Calculated properties

Compound	Symmetry	System	Method	Remark	Result
diamond cubic Si	Fd-3m	B on Si's site, charge -1, Td symmetry, local vibrational mode: the only one, 3-fold degenerate	PBEsol at r²SCAN's lattice	-	harmonic wavenumber (64-site cell, one k-point) 622 cm-1
hydroxylated monoclinic ZrO2(-111) slab carrying 4.5 bridging OH groups per square nanometer	-	band of the antisymmetric C-H stretch of CH3 bonded to Si (6 modes per cell) at the reacting site after the step O-H* + SiMe3(NMe2) → O-SiMe3* + HNMe2, 1.3 nm² surface cell	rev-vdW-DF2	such values missed their lab check in r2SCAN+rVV10; the product may have lower forms	harmonic wavenumber (intensity-weighted mean) 3004 cm-1
alpha-quartz SiO2	P3_221	C_Si-S_O complex, charge +1, C1 symmetry, local vibrational mode: the highest of 2, mainly a stretch of O-C	r²SCAN	its lab check passed, but had no case like this	harmonic wavenumber 1506 cm-1; harmonic wavenumber (¹³C in place of ¹²C at the defect's C) 1468 cm-1; harmonic wavenumber (¹⁸O in place of ¹⁶O at an O 1.28 Å from the defect's C) 1489 cm-1
zinc-blende SiGe	F-43m	B on Ge's site next to interstitial H, an ordered alloy, charge 0, C3v symmetry, local vibrational mode: the highest of 6, an asymmetric B-H-Si stretch	PBEsol at r²SCAN's lattice	rough, as the stretch pulls hard on its neighbours	harmonic wavenumber (64-site cell, one k-point) 1887 cm-1
hydroxylated α-Al2O3(0001), with 15.3 bridging OH per nm²	-	band of the antisymmetric Hf-O stretch of O bonded to two Al and Hf (mixed with the skeletal bend at Al bonded to six O; one mode per cell) at the reacting site after the step O-H* + O-HfCl3* → (O)2HfCl2* + HCl (earlier: HfCl4 binds at O-H and loses Cl as HCl), 1.4 nm² cell	r²SCAN+rVV10	such values missed their lab check in r2SCAN+rVV10; the product may have lower forms; less sure, as it couples to atoms that were held	harmonic wavenumber 777 cm-1; harmonic wavenumber with D in place of H 794 cm-1
β-phase Si3N4 (0001) surface with areal densities of 6.0 NH2/nm² and 6.0 NH/nm²	-	band of the antisymmetric N-H stretch of weakly hydrogen-bonded NH2 bonded to Si (2 modes per cell) at the reacting site after the step N-MoF5* + N2H4 → N-MoF4(NHNH2)* + HF (earlier: MoF6 binds at N-H and loses F as HF; one surface proton had also moved), 1.5 nm² surface cell	r²SCAN+rVV10	such values missed their lab check in r2SCAN+rVV10; the product may have lower forms	harmonic wavenumber (intensity-weighted mean) 3601 cm-1; harmonic wavenumber with D in place of H 2655 cm-1
gaseous AlH2I⁻	-	doublet, anion of: dihydridoiodoaluminium	ωB97X-D3(BJ)	-	harmonic wavenumber (mode 1 of 6 in ascending order) 265 cm-1; harmonic wavenumber (mode 2 of 6 in ascending order) 472 cm-1; harmonic wavenumber (mode 3 of 6 in ascending order) 583 cm-1; harmonic wavenumber (mode 4 of 6 in ascending order) 746 cm-1; harmonic wavenumber (mode 5 of 6 in ascending order) 1736 cm-1; harmonic wavenumber (mode 6 of 6 in ascending order) 1739 cm-1
gaseous CuFCl⁻	-	singlet, anion of: chlorofluorocopper	ωB97X-D3(BJ)	-	harmonic wavenumber (mode 1 of 4 in ascending order) 137 cm-1; harmonic wavenumber (mode 2 of 4 in ascending order) 139 cm-1; harmonic wavenumber (mode 3 of 4 in ascending order) 326 cm-1; harmonic wavenumber (mode 4 of 4 in ascending order) 531 cm-1
InGaZnO4	P2/m	Mg_Zn-O_i complex, Ga and Zn ordered in rows, charge +2, C1 symmetry, local vibrational mode: the only one	r²SCAN	its lab check passed, but had no case like this	harmonic wavenumber 868 cm-1; harmonic wavenumber (¹⁸O in place of ¹⁶O at the defect's O) 840 cm-1; harmonic wavenumber (¹⁸O in place of ¹⁶O at an O 1.45 Å from the defect's O) 855 cm-1
hydroxylated monoclinic HfO2(-111) slab carrying 2.3 bridging and 2.3 terminal OH groups per square nanometer	-	band of the bend of OH bonded to two Hf (the higher in wavenumber of 2 such; one mode per cell) at the reacting site before the step OH* + aniline → NHPh* + H2O, 1.3 nm² surface cell	PBEsol	such values missed their lab check in r2SCAN+rVV10	harmonic wavenumber 1147 cm-1
gaseous Ti(NH2)	-	name: amidotitanium	ωB97X-D3(BJ)	-	harmonic wavenumber (mode 1 of 6 in ascending order) 426 cm-1; harmonic wavenumber (mode 2 of 6 in ascending order) 475 cm-1; harmonic wavenumber (mode 3 of 6 in ascending order) 647 cm-1; harmonic wavenumber (mode 4 of 6 in ascending order) 1572 cm-1; harmonic wavenumber (mode 5 of 6 in ascending order) 3530 cm-1; harmonic wavenumber (mode 6 of 6 in ascending order) 3611 cm-1
zincblende GaAs	F-43m	H_i-H_i complex, charge 0, Cs but nearly D2d symmetry, local vibrational mode: the 3rd highest of 4, mainly a rattling of the whole H2 molecule	RPBE at r²SCAN's lattice	-	harmonic wavenumber (64-site cell, one k-point) 700 cm-1